Calculated properties

* ordered Mo₀.₂₅W₀.₇₅S₃ (P4): TPSS calculated energy gap 0.9 eV
* matlockite-type SrFBr (P4/nmm), (100)-oriented surface, t_film = 8.4 Å: HSE06@PBE calculated energy gap 5.4 eV
* SnSi₂CGe₂ (I-4m2), (100)-oriented surface, t_film = 7.3 Å: PBEsol calculated energy gap 0.0 eV
* matlockite-type SrFCl (P4/nmm), (100)-oriented surface, t_film = 10.4 Å: HSE06@PBE calculated energy gap 6.4 eV
* indium gallium arsenide In₂GaAs₃ (Cc): PBEsol calculated energy gap 0.0 eV
* ordered Ga₀.₈Al₀.₂As (Cm), (11-20)-oriented surface, t_film = 4.0 Å: HSE06@PBE calculated energy gap 2.3 eV; vs expt.: Ga0.8Al0.2As (alloy, F-43m): band gap 1.76 eV (film, low temperature, -400 mV bias, photocurrent onset)
* Ge₈S₄TeSe₃ (Cm): HSE06 calculated energy gap 1.1 eV
* potassium sodium chloride K₂NaCl₃ (I4/mmm), (110)-oriented surface, t_film = 12.4 Å: HSE06@PBE calculated energy gap 6.1 eV